First-principles data

Sn$_{4}$SiGe$_{5}$ (space group Imm2) was studied in rev-vdW-DF2, where its N(E) within ~0.2 eV of E$_{F}$ equals 0.091 states/eV per atom. Within PBEsol, Pd2GeSi (space group Pmn21) (-0.75% uniaxial strain along [001]) is found to have a N(E) within ~0.2 eV of E$_{F}$ of 0.243 states/eV per atom, a ΔE vs. the undeformed cell of 0.279 meV atom⁻¹ and a stress along the uniaxial loading direction (positive for tension) of -0.721 GPa. Within rSCAN, IrMoO$_{5}$ (space group Amm2) ((001) biaxial strain, ε = -2.4%) is found to have a N(E) within ~0.2 eV of E$_{F}$ of 0.233 states/eV per atom. Within vdW-DF2, IrRhCo$_{2}$ (space group R$\bar{3}$m) (sheared by +0.75% between the [0001] and [1$\bar{1}$00] axes) is found to have a N(E) within ~0.2 eV of E$_{F}$ of 1.583 states/eV per atom, a Fermi velocity averaged over the Fermi surface of 3.102 10⁵ m/s, a spin polarization P close to the Fermi level of -32.82 %, a maximum spin magnetic moment on a single atom of 1.878 μB, a ΔE vs. the undeformed cell of 0.158 meV atom⁻¹ and a tangential stress of 0.502 GPa. TiCoIr (space group Imma) was studied in vdW-DF-cx, where its N(E) within ~0.2 eV of E$_{F}$ equals 1.319 states/eV per atom. Pb$_{3}$Si$_{5}$ (space group Pmm2) was studied in PBE, where its N(E) within ~0.2 eV of E$_{F}$ equals 0.324 states/eV per atom. TaSiC$_{2}$ (space group P$\bar{4}$m2) was studied in r2SCAN, where its N(E) within ~0.2 eV of E$_{F}$ equals 0.512 states/eV per atom and its Fermi velocity averaged over the Fermi surface equals 4.018 10⁵ m/s. Within PBEsol, Ga$_{2}$PSb (space group P3m1) (lattice fixed to that of Al$_{2}$PSb) is found to have a N(E) within ~0.2 eV of E$_{F}$ of 0.057 states/eV per atom. Within r2SCAN, full-Heusler Co$_{2}$MnSb (remark: doubtful) is found to have a N(E) within ~0.2 eV of E$_{F}$ of 0.189 states/eV per atom and a spin polarization P close to the Fermi level of 99.95 %. InVO$_{3}$ (space group R3c) was studied in LAK, where its N(E) within ~0.2 eV of E$_{F}$ equals 0.074 states/eV per atom, its spin polarization P close to the Fermi level equals 99.95 % and its maximum spin magnetic moment on a single atom equals 1.838 μB. cubic BaNbO$_{3}$ was studied in r2SCAN+rVV10, where its N(E) within ~0.2 eV of E$_{F}$ equals 0.259 states/eV per atom. Pb$_{2}$CoHgO$_{4}$ (space group P4/mmm) was studied in WC, where its N(E) within ~0.2 eV of E$_{F}$ equals 0.523 states/eV per atom, its spin polarization P close to the Fermi level equals -49.09 % and its maximum spin magnetic moment on a single atom equals 1.370 μB.